{"formula": "C4 Hf1 Ti3", "sg": "Cmmm", "xc": "PET-OMat-S (machine-learned potential)", "formation energy [eV per atom]": -0.86}
{"formula": "Cd2 K1 Mg2 P3", "sg": "R-3m", "xc": "DFT (LDA)", "formation energy [eV per atom]": -0.41}
{"formula": "CaLaCd2", "sg": "Fm-3m", "xc": "optB88-vdW", "formation energy [eV per atom]": -0.43}
{"formula": "Rh2AgCu3", "sg": "P4/mmm", "xc": "DFT-r2SCAN", "formation energy [eV per atom]": 0.11}
{"formula": "In1 Na1 O4 Si1", "sg": "I-4", "xc": "DFT (LDA)", "remark": "doubtful: it includes the strain energy of another functional's geometry", "formation energy [eV per atom]": -2.30}
{"formula": "Ag1 As1 In2 S2", "sg": "I-4m2", "xc": "PET-MAD-S 1.6 (machine-learned potential)", "formation energy [eV per atom]": -0.50}
{"formula": "Bi2 Ca3 In6 Sb1", "sg": "C2/m", "xc": "PET-OMat-S (machine-learned potential)", "formation energy [eV per atom]": -0.42}
{"formula": "RbAgTe", "sg": "P63/mmc", "xc": "GAM", "formation energy [eV per atom]": -0.57}
{"formula": "Al2 Hf1 Pd1", "sg": "P4/mmm", "xc": "SCAN", "remark": "doubtful: it includes the strain energy of another functional's geometry", "formation energy [eV per atom]": -0.67}
{"formula": "HfTaTi2N4", "sg": "Cmmm", "xc": "optB88-vdW", "remark": "doubtful: it includes the strain energy of another functional's geometry", "formation energy [eV per atom]": -1.81}
{"formula": "Br5 H2 Sc1", "sg": "P1", "xc": "rev-vdW-DF2", "remark": "doubtful: it includes the strain energy of another functional's geometry", "formation energy [eV per atom]": -1.13}
{"formula": "Mg3Cd2HgS6", "sg": "P3m1", "xc": "DFT-PBEsol", "formation energy [eV per atom]": -0.94}
{"formula": "CsKAgSb", "sg": "P21/m", "xc": "r2SCAN+D3(BJ)-ATM", "remark": "doubtful: it includes the strain energy of another functional's geometry", "formation energy [eV per atom]": -0.50}
{"formula": "In1 La2 Sn1", "sg": "P4/mmm", "xc": "DFT-r2SCAN", "formation energy [eV per atom]": -0.73}
{"formula": "LiNbO3-type MgTiO3", "sg": "R3c", "xc": "MACE-MPA-0 (machine-learned potential)", "formation energy [eV per atom]": -3.09, "measured": "MgTiO3 (geikielite, R-3): formation enthalpy -1572.6 kJ/mol (298.15 K)"}
{"formula": "potassium sodium hexafluorosilicate", "sg": "P312", "xc": "SevenNet-0 (machine-learned potential)", "formation energy [eV per atom]": -3.08}